Computed values

Within DFT (r2SCAN), the (010) facet of Pd₃Ge (space group Cmcm) (terminated by Pd over 2 Pd) is found to have an outer atoms move out from slab middle (Pd) of -0.12 Å.
Zn on Ga's site in Ga(IO3)3 (space group P63) (in equilibrium with the phases into which the crystal would decompose) was studied in r2SCAN with HSE06 band edges (remark: further charges may be stable), where its formation energy with Fermi level at valence band top (charge +3) equals -0.36 eV, its formation energy with Fermi level at valence band top (charge +2) equals 0.10 eV, its formation energy with Fermi level at valence band top (charge +1) equals 0.80 eV, its formation energy with Fermi level at valence band top (charge 0) equals 1.49 eV and its formation energy with Fermi level at valence band top (charge -1) equals 2.76 eV.
Within hybrid DFT (HSE06), He migration by the interstitial mechanism in MoS2 (bulk 2H, charge 0) (remark: this method missed its lab check) is found to have a migration barrier (within the (0 0 1) plane) of 0.81 eV.
Within hybrid DFT (HSE06), a substitutional manganese impurity at the zinc site in Ga₃ZnON₃ (space group P1) (site 1a: 0.49 0.5 0.5) is found to have a transition level above valence band (+2/+1) of 0.18 eV, a transition level below conduction band (+2/+1) of 2.43 eV, a transition level above valence band (+1/0) of 0.99 eV and a transition level below conduction band (+1/0) of 1.62 eV.
Within r2SCAN+rVV10, a neutral vacancy on the germanium sublattice in GeSiS₃ (space group P2₁/c) (germanium chemical potential at its upper limit) is found to have a formation energy of 1.69 eV.
The (001) facet of sillimanite-type lithium zinc fluorosulfate (terminated by 2 O over Zn, from the bulk band edges) was studied in hybrid DFT (HSE06), where its electron affinity equals 1.89 eV.
Within hybrid DFT (HSE06), the strontium–strontium complex (Sr_Hf–Sr_Hf) in HZO (HfZrO₄) (space group Pc) (modeled as an ordered alloy) is found to have a binding energy (positive if they attract) (Sr_Hf(-2) + Sr_Hf(0) → Sr_Hf–Sr_Hf(-2)) of 0.28 eV.
Within DFT (r2SCAN), the (001) facet of BaPF₇ (space group P-1) (terminated by half a layer of F over F and F, from the bulk band edges) is found to have an electron affinity of 1.09 eV.
Within r2SCAN+rVV10, the (100) facet of VAg₂BaSe₃S (space group P1) (terminated by half a layer of Ba over Se and, on the other side, terminated by half a layer of Ba over S) is found to have a mean surface energy of 0.55 J/m² and a mean tensile surface stress averaged over directions of 0.1 N/m.
Se vacancy in Cu2GeSe3 (space group Cc) (site 4a at 0.39 0.42 0.13, in the growth that favours it most) was studied in r2SCAN with HSE06 band edges (remark: further charges may be stable), where its formation energy with Fermi level in mid gap equals 1.31 eV.
Within DFT (r2SCAN), the (20-1) facet of SnLa₆O₁₂ (space group P-1) (terminated by O over 3 O) is found to have a work function of 5.28 eV.
Within DFT (r2SCAN), the (001) facet of VHfGe (space group I4/mmm) (terminated by Hf over Ge) is found to have an outer atoms move out from slab middle (Hf) of -0.29 Å.
Within r2SCAN+U, the (010) facet of nickel pyrovanadate (Ni₂V₂O₇) (space group P2₁/c) (terminated by O (out of Ni₂O₅) over V, O, Ni₂O₄ (out of Ni₂O₅) and O) is found to have a theoretical gap at face of 2.66 eV.
Barium vacancy diffusion in BaMoP₂O₈ (space group P-1) (ion charge: 2, path: the easiest) was studied in HSE06 on a learned potential's paths, where its migration barrier equals 1.69 eV.
A substitutional nitrogen impurity at the selenium site in MgCu₂SiSeS₃ (space group Cm) was studied in r2SCAN with HSE06 band edges (remark: further charges may be stable), where its zero phonon line (electron capture at charge 0) equals 2.07 eV, its relaxation energy (electron capture at charge 0) equals 0.18 eV, its mean phonon energy (electron capture at charge 0) equals 53 meV, its classical barrier to nonradiative capture (electron capture at charge 0) equals 4.95 eV, its emission peak if radiative (electron capture at charge 0) equals 1.89 eV and its emission width at 300 K (electron capture at charge 0) equals 0.26 eV.
A neutral vacancy on the calcium sublattice in GdCOB (Ca₄GdO(BO₃)₃) (space group Cm) (4b lattice site, (x, y, z) = (0.12, 0.32, 0.33), Ca-rich chemical potential limit) was studied in DFT (r2SCAN), where its formation energy equals 9.72 eV.
Within r2SCAN+rVV10 with HSE06 band edges, O on Br's site in NaBr·2H2O (space group P21/c) (in the growth that favours it most) (remark: further charges may be stable) is found to have a formation energy with Fermi level in mid gap of 1.57 eV.
La on Sr's site in Sr2SnO4 (space group Cmce) (in the growth that favours it most) was studied in r2SCAN with HSE06 band edges, where its formation energy with Fermi level in mid gap equals -0.69 eV.
The (111) surface of BiInO3 (space group C2/c) (ending in half a plane of O over Bi, from the bulk band edges) was studied in DFT (r2SCAN), where its electron affinity equals 2.54 eV.
A vacancy on the mercury sublattice in HgMgO₂ (space group C2/c) was studied in r2SCAN with HSE06 band edges (remark: The perfect crystal gains by a distortion that a defect or a carrier set off in another calculation, so it is probably unstable at 0 K, and these numbers are for the undistorted form), where its unpaired electrons (charge +1) equals 1, its unpaired electrons (charge 0) equals 0.00, its unpaired electrons (charge -1) equals 1 and its unpaired electrons (charge -2) equals 0.00.
Within r2SCAN with HSE06 band edges, a substitutional potassium impurity at the barium site in Ruddlesden–Popper Sn₂Ba₃O₇ (Wyckoff site 4e at 0, 0, 0.19, growth conditions giving the lowest defect formation energy) (remark: further charges may be stable) is found to have a formation energy with Fermi level at valence band top (charge +1) of 1.36 eV, a formation energy with Fermi level at valence band top (charge 0) of 1.33 eV and a formation energy with Fermi level at valence band top (charge -1) of 2.10 eV.
Within hybrid DFT (HSE06), O on Se's site in As2Se3 (space group C2/m) (site 4i at 0.27 0 0.33) is found to have a transition level above valence band (0/-2) of 0.72 eV and a transition level below conduction band (0/-2) of 0.28 eV.
Within r2SCAN+rVV10, the (103) surface of SrSn4Te5 (space group Immm) (ending in half a plane of SrTe over SnTe) is found to have a tensile surface stress averaged over directions of -0.1 N/m.
A neutral vacancy on the oxygen sublattice in palmierite-type Nb₂Ba₃O₈ (Wyckoff 6c, x = 0, y = 0, z = 0.32, oxygen-rich) was studied in DFT (r2SCAN), where its unrelaxed formation energy equals 6.10 eV and its change of net moment equals 0.0 μB.